Computed values

crystal & space group & case & method & remark & isotropic ²⁷Al hyperfine coupling a [MHz] & axial ²⁷Al hyperfine coupling b (A∥ = a + 2b) [MHz] \\
\hline
wurtzite AlN & P6$_3$mc & C$_{N}$–S$_{N}$ pair, charge +1, spin 1/2, about Cs symmetry, nucleus: Al with 4 N at 1.88 to 1.90 Å, 4.76 Å from the atom with the most spin, mean of 2 alike & PBEsol on HSE06 geometries & the isotropic part lacks core polarization & 3.91 & 1.25 \\